First-principles data

- LiInSbS4 in Imma: HSE06 calculated E_gap 0.00 eV
- ZnIn8Sn2 in C2/m: r2SCAN calculated E_gap 0.00 eV
- cubic SrRuO3 in Pm-3m: HSE06 calculated E_gap 0.00 eV [lab value: SrRuO3 (phase not stated): band gap 0 eV (metallic, no gap)]
- LuBr2Cl in C2/m: HSE06 calculated E_gap 5.22 eV
- Na3TiCl7 in Cm: r²SCAN+rVV10 calculated E_gap 1.65 eV
- La2ScAlS6 in P2_1/c: HSE06 calculated E_gap 2.80 eV
- Li2MnGeSe4 in Pmn21: HSE06 calculated E_gap 2.62 eV
- Cd4TeSe3 in R3m: HSE06 calculated E_gap 0.91 eV
- Sr3Au2Zn2Sb4 in P-3m1: HSE06 calculated E_gap 0.00 eV
- Rb4NaCd3F12 in Im-3m: HSE06 calculated E_gap 0.00 eV
- YScZn2Sn2 in P63/mmc: r2SCAN calculated E_gap 0.00 eV
- W3Te2Se2S2 in P3m1: HSE06 calculated E_gap 0.16 eV